r2SCAN+U predicts that MoO6Sr2Ta [I4/m, tetragonal] has a shortest Ta–O distance of 1.98 Å, a shortest Mo–O distance of 2.10 Å and a shortest Sr–O distance of 2.61 Å. r2SCAN+U gives Fe3MoO12Sr4 [P4/mmm, tetragonal] a shortest Fe–O distance of 1.89 Å, a shortest Mo–O distance of 1.90 Å and a shortest Sr–O distance of 2.70 Å. r2SCAN+U gives F6SiV [R-3, rhombohedral] a shortest Si–F distance of 1.69 Å and a shortest V–F distance of 2.09 Å. r2SCAN meta-GGA gives La2O5Zr [Pnma, orthorhombic] a shortest Zr–O distance of 2.05 Å and a shortest La–O distance of 2.31 Å. r2SCAN meta-GGA predicts that scheelite-type strontium chromate(VI) has a shortest Cr–O distance of 1.64 Å and a shortest Sr–O distance of 2.61 Å. r2SCAN+rVV10 predicts that AlGaMgSe4 [I-4, tetragonal] has a shortest Al–Se distance of 2.40 Å, a shortest Ga–Se distance of 2.41 Å and a shortest Mg–Se distance of 2.58 Å. r2SCAN+U+rVV10 predicts that cesium trichlorotitanate(III) (CsTiCl3) [C2/m, monoclinic] has a shortest Ti–Cl distance of 2.54 Å and a shortest Cs–Cl distance of 3.60 Å. r2SCAN+rVV10 gives BaHBr [P4/nmm] a shortest Ba–H distance of 2.67 Å and a shortest Ba–Br distance of 3.38 Å. r2SCAN meta-GGA gives NaNbS6 [Cc, monoclinic] a nearest-neighbour S–S distance of 2.05 Å, a shortest Nb–S distance of 2.49 Å and a shortest Na–S distance of 2.93 Å. r2SCAN meta-GGA gives AgNO3 [R3m] a shortest N–O distance of 1.25 Å and a shortest Ag–O distance of 2.64 Å. r2SCAN+rVV10 predicts that OPSbSr4 [I4mm, tetragonal] has a shortest Sr–O distance of 2.44 Å, a shortest Sr–P distance of 3.05 Å and a shortest Sr–Sb distance of 3.31 Å. r2SCAN meta-GGA predicts that Sn3O4 [P42/mbc] has a shortest Sn–O distance of 2.07 Å.